First-principles data

Task: estimate the DFT-PBEsol result for KLi6AsO6 (R-3m).
Answer: static relative permittivity 9.1

Q: What does DFT-PBEsol give for Sc2HfN3 (I4/mmm)?
A: The density of states within about 0.2 eV of the Fermi energy is 0.173 states/eV per atom, the G_VRH is 183.1 GPa, the isotropic Young's modulus in the Voigt–Reuss–Hill (VRH) scheme is 437.6 GPa, the elastic constant C11 is 473.8 GPa, the elastic constant C12 is 134.8 GPa and the elastic constant C13 is 105.2 GPa.

Q: What does MS1 give for PtAl4 (I4/mmm) (with the lattice vectors of CoAl4)?
A: The theoretical energy gap is 0.00 eV.

Q: What does DFT-PBEsol give for CdO (R3m) (ε_[0001] = -1%, uniaxial)?
A: The lowest optical phonon frequency at Γ (imaginary shown as negative) is 44.40 1/cm.

Task: estimate the DFT-HSE06 result for NiIr3 (Pm-3m) (remark: doubtful).
Answer: compression modulus 313 GPa

Task: estimate the SOGGA result for Zr2AgCd (P4/mmm).
Answer: cell volume per atom 19.6 Å³ per atom

Q: What does SCAN+rVV10 give for CsLiMgTe2 (I-4m2)?
A: The electron effective mass m* is 0.38 m0.

Task: estimate the DFT-r2SCAN result for CrO (P42/mmc) (remark: not the ground state).
Answer: cell volume per atom 11.7 Å³ per atom

Task: estimate the SCAN result for SrLaAu2P2 (P-3m1).
Answer: density of states within about 0.2 eV of the Fermi energy 0.336 states/eV per atom

Task: estimate the DFT (LDA) result for MgCd3SeTeS2 (Amm2).
Answer: formation energy per atom -0.71 eV atom⁻¹

Q: What does MACE-MPA-0 (machine-learned potential) give for CaSnN2O8 (C2/m) (remark: without LO-TO splitting)?
A: The highest Γ-point phonon frequency is 1132 1/cm.

Q: What does DFT-HSE06 give for In3AlSb2As2 (C2) (at a pressure of 0.5 GPa)?
A: The lowest optical phonon frequency at Γ (imaginary shown as negative) is 52.71 1/cm.